formula & symmetry & system & method & remark & result \\
\hline
gaseous Si3H8 & - & - & PBE0-D3(BJ) & - & molecular dipole moment 0.09 D; E(HOMO) -8.02 eV; calculated H-L gap 7.62 eV; vibrational zero-point energy 173.0 kJ/mol; standard entropy S° at 298 K 343 J/(mol K) \\
clean W(110) & - & triethylaluminium adsorbed on a full inhibitor layer of (dimethylamino)trimethylsilane (bound by SiMe3(NMe2) → SiC5H14N* + ½ H2; 2.0 per nm²), 1.48 nm² cell & transition-state theory on r²SCAN+rVV10 & not checked against measurements; with estimated vibrations & Arrhenius activation energy of molecular desorption at 250 °C 0.56 eV; log10(ν_des / s⁻¹) for desorption of the intact molecule at 250 °C 17.5; log10 of the first-order rate constant for molecular desorption in s⁻¹ at 150 °C 10.8; log10 of the first-order rate constant for molecular desorption in s⁻¹ at 250 °C 12.1; log10 of the first-order rate constant for molecular desorption in s⁻¹ at 350 °C 13.0 \\
the aqueous cleavage of the Si-N bond of SiF3-N(SiH3)2 (a cluster model of silicon nitride) by H3PO4 & - & 3 further explicit waters, etchant at 1 mol/L, associative path & ωB97M-V/SMD//B3LYP-D4 & this method missed its lab check & electronic energy of the reactant complex relative to the isolated reactants -36.2 kJ/mol; electronic energy of the first transition state (Si-O bond formation) relative to the separated reactants -36.4 kJ/mol; electronic energy of the first intermediate (adduct) relative to the separated reactants -66.0 kJ/mol; electronic energy of the second saddle point (H transfer) relative to the separated-reactant asymptote -22.0 kJ/mol; electronic energy change on forming the second intermediate (an adduct) from the isolated reactants -60.3 kJ/mol; relative electronic energy of TS3 (Si-N scission, separated reactants set to zero) -37.9 kJ/mol \\
rhombohedral GaInZnO₄ & R3m, rhombohedral & In-site As (As_{In}), ordered model, neutral, 1e20 defects/cm³, averaged over directions & r²SCAN + T-matrix and Boltzmann transport & this method missed its lab check; the real, disordered material conducts heat much less well & κ_lat(200 K) 33.7 W m⁻¹ K⁻¹; κ_lat(400 K) 15.0 W m⁻¹ K⁻¹; κ_lat(600 K) 9.86 W m⁻¹ K⁻¹ \\
the gas-phase addition MoO2(acac)2 + H2O → MoO(acac)2(OH)2 & - & acac: acetylacetonate & ωB97X-D3(BJ) & - & S(products) − S(reactants) at 298 K and 1 bar -138.8 J/(mol K); ΔZPE of reaction 6.0 kJ/mol \\
In-Ga-Zn oxide (amorphous, 4:2:3 metal atomic ratio) & - & Zn atom (bonded to 4 O; to 5 O without the defect; 3.52 Å from the defect) at interstitial H (charge +1; as a hydroxyl; nearest metals In at 2.6 Å, In at 2.7 Å, Zn at 2.9 Å, In at 3.2 Å and In at 3.3 Å) & LAK on r²SCAN geometries & such values missed their lab check; a learned potential made the glass & ⁶⁷Zn NMR quadrupolar coupling parameter C_Q -28.7 MHz \\
dehydrated amorphous SiO₂ with strained, exposed Si sites and 1.4 free OH/nm² & - & reacted Si(nPr)Cl3 (split into C3H7Cl2Si (on O) and Cl (on Si)), coverage 0.69 per nm² & r²SCAN on r²SCAN+rVV10 geometries & one small patch, and a learned potential made the glass; the surface is metastable, as it has a lower form; other products may be lower & change in the vacuum energy level from the adsorbate-free to the adsorbate-covered surface -0.24 eV \\
amorphous indium gallium oxide with an atomic In:Ga ratio of 1:1 & - & O atom (bonded to 1 In and 2 Ga; to 2 In and 2 Ga without the defect; 2.45 Å from the defect) at an O vacancy holding two H (charge +2; as one H on metal and a hydroxyl; the missing O was bonded to 1 In and 2 Ga; nearest metals In at 2.0 Å, Ga at 2.2 Å, Ga at 2.2 Å, Ga at 3.2 Å and In at 3.3 Å) & r²SCAN & such values missed their lab check; a learned potential made the glass; the structure isn't a minimum in HSE06 & oxygen-17 quadrupolar coupling C_Q 3.85 MHz; EFG asymmetry parameter η 0.74 \\
(La, Al) co-substituted perovskite CaTiO₃ (6 La on Ca sites and 6 Al on Ti sites per 8 formula units) & - & one quasi-random cell, stress-free, space group Amm2, pseudocubic axes a ≤ b ≤ c & PBEsol on r²SCAN+rVV10 geometries & not checked against measurements & average BEC of Ca along a 2.53 e; average Born effective charge of Ca along the b axis 2.84 e; mean Born effective charge Z*cc of Ca 2.84 e; average BEC of La along a 4.29 e; average Born effective charge of La along the b axis 4.33 e; mean Born effective charge Z*cc of La 4.33 e \\
amorphous Si3N4 with 4.3 NH2 and 4.3 NH per nm² & - & reaction Ru(chd)(CO)3 → Ru(chd)(CO)2* + CO (Ru(chd)(CO)3 = tricarbonyl(1,3-cyclohexadiene)ruthenium) at a full inhibitor layer of acetic acid (bound by AcOH + NH2* → C2H3O2* + NH3; 4.3 per nm²), less one molecule per cell,, 1.16 nm² cell, gas at 10 Pa & transition-state theory on ωB97M-V//r²SCAN+rVV10 & not checked against measurements; its edge-sharing tetrahedra may be unusually reactive; one patch of a glass that a learned potential made; the slab has a lower form; with estimated vibrations & Ea for desorption of the gaseous product (Arrhenius, 250 °C) 0.24 eV; log10[k_des(product) (s⁻¹)] at 250 °C 11.7 \\
Na-Ga co-doped wurtzite ZnO with 25% Na and 25% Ga on the cation sites & - & stress-free, one quasi-random Zn24Na12Ga12O48 cell, lowest unconstrained path found for polarization reversal in 48 formula units & r²SCAN+rVV10 & not checked against measurements & polarization reversal barrier 35.1 meV per formula unit \\
clean Pt(111) & - & one impact of a neutral 6.8 eV Xe atom, incident at 45° from the normal, on a line that passes 1.53 Å from Pt at the top and 1.54 Å from Pt at the top, slab at 0 K, at the moment of the greatest force on the projectile & PBEsol on r²SCAN geometries & not checked against measurements; one trajectory, not a mean & potential energy with respect to the substrate at rest and the projectile at infinite separation 1.95 eV \\
Σ3 (112)[11̄0] symmetric tilt grain boundary of CsCl-structured RuAl with substitutional Ta on Ru sites & - & 1.15 solute atoms per nm² & r²SCAN & not checked against measurements & ΔE_seg, most stable site, referenced to the like site in bulk RuAl (negative for binding) -0.72 eV \\
gas-phase reaction Hf(OH)(OMe)3 → Hf(OH)(OMe)2 + OMe & - & - & a collision-limit estimate on ωB97M(2)//PBE0-D3(BJ) & not checked against measurements & log10 k∞ (s⁻¹), upper bound, 200 °C -34.8; log10 k∞ (s⁻¹), upper bound, 300 °C -25.4; log10 k∞ (s⁻¹), upper bound, 400 °C -18.8 \\
NH₃ on CO/Mo(110) at a precoverage of 7.1 CO/nm² & - & 1.12 nm² cell & rev-vdW-DF2 & - & shortest N-Mo distance (adsorbate N, surface Mo) 2.26 Å; adsorbate N–H bond length 1.03 Å \\
monoclinic HfO₂ & - & pair made of O-site N and O-site S (N_{O}–S_{O}), charge +1, on the O site with 3 Hf at 2.04 to 2.14 Å, atom: S with 1 N at 1.72 Å and 5 Hf at 2.42 to 3.27 Å, part of the defect & r²SCAN & - & ground-state q_Bader(S) -0.34 e \\
polar orthorhombic (Pca21) Hf0.5Zr0.5O2 with Al on 3.12% of the cation sites and Ta on 3.12% of the cation sites & - & stress-free, one quasi-random Hf15Zr15AlTaO64 cell, uniform polarization reversal through the tetragonal structure & HSE06 on r²SCAN+rVV10 geometries & - & calculated energy gap (at the transition state) 5.56 eV \\
cubic Al & Fm3̄m, cubic & brittle cleavage along a (111) sheet of Cd solutes occupying Al lattice sites, 3.63 Cd per nm² or 1 per 4 primitive cells of the plane, neutral cell, cut between atomic planes 2.30 Å apart & RPBE on rescaled r²SCAN geometries & not checked against measurements & change in work of separation per Cd solute atom vs. the undoped crystal, without surface relaxation -0.50 eV; maximum traction under rigid separation (estimated at the r2SCAN peak-traction opening) 8.84 GPa; peak traction change Δσ_max/σ_max,0 relative to the pure crystal (estimated at the r²SCAN peak opening) -18.2 % \\
gaseous SiMe2(SMe) & - & name: (methanethiolato)dimethylsilicon & ωB97M-V without VV10//ωB97X-D3(BJ) & - & dipole moment μ 1.38 D \\
H-covered Si(001)-2×1 with unrebonded SB steps & - & reaction Ge2H6(g) + H* → GeH3* + GeH4(g) (exchange with a surface group; the molecule's Ge atom gives one of its own H atoms to the leaving group, and takes the surface's) at a surface Si atom at a step's edge, 4.73 nm² cell & ωB97M-V//r²SCAN+rVV10 with a CCSD(T) cluster correction & not checked against measurements & Ea from the adsorbed state 1.71 eV; ETS relative to separated reactants 1.28 eV; activation energy of the reverse reaction starting from the adsorbed products 1.61 eV; overall energy barrier including desorption (largest rise from any state to a later one) 1.71 eV \\
tetragonal Ti₂N & P4₂/mnm, tetragonal & Ti-site Ru (Ru_{Ti}), rich limits set by the pure elements or spontaneous vacancies, ignoring other compounds & RPBE on r²SCAN geometries & not checked against measurements & heat of solution of bulk ruthenium at the Ti-rich limit 1.84 eV; heat of solution of bulk ruthenium at the N-rich limit 0.07 eV \\
gas-phase dissociation Sn(tBu)(NMe2)2⁻ → Sn(NMe2)2 + tBu⁻ & - & - & ωB97M-V//ωB97X-D3(BJ) & not checked against measurements & ΔE of dissociation at 0 K 2.77 eV \\
one Cr atom on defect-free freestanding single-layer 1T-PtS₂ & - & where it lands & r²SCAN+rVV10 & - & Cr Bader charge 0.92 e; atomic moment of chromium by Hirshfeld analysis 4.33 μB; spin moment of the whole cell (N↑ − N↓) 6 μB; shortest Cr-S distance 2.40 Å \\
bare Ru(0001) & - & reaction Hf(NEtMe)4 → C12H31HfN4* + H* (by C-H scission; Hf(NEtMe)4 = tetrakis(ethylmethylamido)hafnium) at a full inhibitor layer of bis(dimethylamino)dimethylsilane (bound by SiMe2(NMe2)2 → SiC6H17N2* + ½ H2; 1.9 per nm²), 1.57 nm² cell & r²SCAN+rVV10 & not checked against measurements; the inhibitors move aside, over an unknown barrier & ETS relative to the separated reactants 0.42 eV; activation barrier relative to the adsorbed state 1.25 eV; increase in TS energy caused by the inhibitor, relative to the uninhibited surface, each at its best site 3.88 eV; final-state energy with products adsorbed, relative to reactants at infinite separation -0.38 eV \\